Computed values

- wurtzite GaN (P63mc), Fe(Ga)-Sn(Ga) pair, total magnetic moment 5 μB for q = +1 and 4 μB for q = 0, metastable configuration at q = 0: r2SCAN meta-GGA (remark: such values missed their lab check) emission linewidth at 0 K for hole capture by the 0 charge state 0.42 eV
- θ-Al2O3 (C2/m), V(Al), 4-fold O-coordinated Al site, mean distance 1.77 Å, total magnetic moment 1 μB for q = -2 and 0 μB for q = -3: HISS (remark: an unsure charge correction; such values missed their lab check) spectral width of the emission at T = 0 K (e⁻ capture, initial q = -2) 0.80 eV, emission linewidth at 0 K for hole capture by the -3 charge state 0.80 eV
- 4H-SiC, P(C)-C(i) pair, hexagonal C site, spin moment 0 μB in charge state +1 and 1 μB in charge state 0: r2SCAN meta-GGA (remark: may be a broken-symmetry spin state; it has rearranged away from the named sites; such values missed their lab check) emission linewidth at 0 K for hole capture by the 0 charge state 0.33 eV
- quartz-type GeO2, Al(Ge), overall spin moment 1 μB when the defect charge is 0, 0 μB when it is -1: HSE06 hybrid DFT (remark: such values missed their lab check) spectral width of the emission at T = 0 K (e⁻ capture, initial q = 0) 0.60 eV, emission linewidth at 0 K for hole capture by the -1 charge state 0.42 eV
- diamond (C), Al(C)-V(C) pair, overall spin moment 1 μB when the defect charge is -2, 0 μB when it is -3: HISS (remark: an unsure charge correction; such values missed their lab check) spectral width of the emission at T = 0 K (e⁻ capture, initial q = -2) 0.35 eV, emission linewidth at 0 K for hole capture by the -3 charge state 0.10 eV
- wurtzite AlN, Os(Al), overall spin moment 1 μB when the defect charge is 0, 2 μB when it is -1: DD-r2SCAN (remark: such values missed their lab check) spectral width of the emission at T = 0 K (e⁻ capture, initial q = 0) 0.55 eV, emission linewidth at 0 K for hole capture by the -1 charge state 0.54 eV
- HfZrO4 (hafnium zirconium oxide) (Pc), N(i), overall spin moment 1 μB when the defect charge is 0, 0 μB when it is -1: HSE06 hybrid DFT (remark: one vibration describes it poorly; the host also self-traps holes; such values missed their lab check) emission linewidth at 0 K for hole capture by the -1 charge state 0.53 eV
- monoclinic HfO2 (P21/c), S(O)-H(i) pair, 3-fold Hf-coordinated O site, mean distance 2.08 Å, total magnetic moment 1 μB for q = +2 and 0 μB for q = +1: r2SCAN meta-GGA (remark: it has rearranged away from the named sites; one charge is never the lowest (negative U); such values missed their lab check) spectral width of the emission at T = 0 K (e⁻ capture, initial q = +2) 0.58 eV
- monoclinic ZrO2 (P21/c), N(O), 3-fold Zr-coordinated O site, mean distance 2.09 Å, total magnetic moment 0 μB for q = +5 and 1 μB for q = +4: DD-r2SCAN (remark: it has rearranged away from the named sites; such values missed their lab check) spectral width of the emission at T = 0 K (e⁻ capture, initial q = +5) 0.64 eV
- ZB GaAs, Te(As)-V(Ga) pair, overall spin moment 2 μB when the defect charge is 0, 1 μB when it is -1: HISS (remark: such values missed their lab check) spectral width of the emission at T = 0 K (e⁻ capture, initial q = 0) 0.18 eV, emission linewidth at 0 K for hole capture by the -1 charge state 0.10 eV
- rutile (TiO2), Ir(Ti), overall spin moment 1 μB when the defect charge is 0, 0 μB when it is -1: HSE06 hybrid DFT (remark: depends on the cell's size; the host also self-traps holes; such values missed their lab check) emission linewidth at 0 K for hole capture by the -1 charge state 0.43 eV
- diamond cubic Si (Fd-3m), C on Si's site next to interstitial N, net spin 1 μB at charge 0 and 0 μB at charge -1: r2SCAN meta-GGA (remark: such values missed their lab check) emission linewidth at 0 K for hole capture by the -1 charge state 0.16 eV
- β-Ga2O3 (C2/m), Mg on Ga's site next to a vacancy of Ga, on the Ga site with 4 O neighbours at a mean 1.84 Å and the Ga site with 6 O neighbours at a mean 2.00 Å, net spin 2 μB at charge -2 and 1 μB at charge -3, in a metastable form at charge -2: HISS (remark: the pair isn't bound at some charges; an unsure charge correction; the host also self-traps holes; its two charges lie on unlike sites; such values missed their lab check) emission linewidth at 0 K for hole capture by the -3 charge state 0.53 eV
- cubic ZnS, Pb(Zn), overall spin moment 0 μB when the defect charge is +2, 1 μB when it is +1: HSE06 hybrid DFT (remark: such values missed their lab check) spectral width of the emission at T = 0 K (e⁻ capture, initial q = +2) 0.35 eV
- alpha-quartz SiO2 (P3221), B(i), total magnetic moment 0 μB for q = -1 and 1 μB for q = -2, metastable configuration at q = -2: DD-r2SCAN (remark: such values missed their lab check) emission linewidth at 0 K for hole capture by the -2 charge state 0.61 eV
- h-BN (P63/mmc), C on B's site, net spin 1 μB at charge 0 and 0 μB at charge -1: r2SCAN meta-GGA (remark: such values missed their lab check) emission linewidth at 0 K for hole capture by the -1 charge state 0.63 eV
- hexagonal La2O3, Sn(La), total magnetic moment 0 μB for q = +1 and 1 μB for q = 0, metastable configuration at q = +1: HSE06 hybrid DFT (remark: one charge is never the lowest (negative U); such values missed their lab check) spectral width of the emission at T = 0 K (e⁻ capture, initial q = +1) 0.52 eV
- alpha-Ge, Al(Ge)-N(Ge) pair, overall spin moment 1 μB when the defect charge is -1, 0 μB when it is -2: HISS (remark: one charge is never the lowest (negative U); such values missed their lab check) emission linewidth at 0 K for hole capture by the -2 charge state 0.18 eV
- zinc-blende GaP (F-43m), Pd on Ga's site, net spin 2 μB at charge +1 and 3 μB at charge 0: DD-r2SCAN (remark: the spin is unsure; such values missed their lab check) spectral width of the emission at T = 0 K (e⁻ capture, initial q = +1) 0.13 eV
- tetragonal rutile SnO2, Co(Sn), total magnetic moment 3 μB for q = 0 and 4 μB for q = -1, metastable configuration at q = 0: HISS (remark: such values missed their lab check) spectral width of the emission at T = 0 K (e⁻ capture, initial q = 0) 0.61 eV
- bixbyite Y2O3, Zn(Y), Y site type: 6 × O at mean 2.28 Å, spin polarization 3 μB at q = +2 and 2 μB at q = +1, metastable minimum used for q = +2: DD-r2SCAN (remark: the same atoms are lower as another defect; such values missed their lab check) spectral width of the emission at T = 0 K (e⁻ capture, initial q = +2) 0.58 eV